- Zn(pyz)2(SiF6) under −0.25% strain: r2SCAN-D4 binding of CO2 51.7 kJ/mol, binding of C2H2 53.6 kJ/mol, binding of Xe 31.1 kJ/mol
- Zn(pyrazine)2SiF6: r2SCAN-D4 binding of CO2 51.1 kJ/mol, binding of C2H2 53.5 kJ/mol, binding of Xe 31.3 kJ/mol